Calculated properties

When MnCoO3 (space group R-3) is calculated with DFT (r2SCAN), the calculated density is 5.68 g/cm^3, the energy relative to competing phases is -2 meV per atom and the cohesive energy of the solid is 5.03 eV per atom.
When Pt3Cd (space group Cmmm) is calculated with DFT (r2SCAN), the calculated density is 18.10 g/cm^3, the energy relative to competing phases is -6 meV per atom, the cohesive energy of the solid is 4.75 eV per atom and the total density of states (TDOS) at EF is 0.79 per eV per atom.